| Crystal | Symmetry | Case | Functional | Theoretical direct gap E_g,dir [eV] |
|---|---|---|---|---|
| β-lithium orthoarsenate | - | uniaxial strain ∥ [001]: +2.4% | HSE06@PBE | 6.202 |
| GeC5Si2 | Cm | +2% [100] uniaxial strain, lateral dimensions fixed | GGA-PBE | 1.634 |
| Zn3CdMg2O6 | P3m1 | under biaxial strain of +2% in the (0001) plane | GGA-PBE | 0.572 |
| BaPbTiSnO6 | P42/mmc | -2.4% uniaxial strain along [001] | HSE06 hybrid DFT | 4.180 |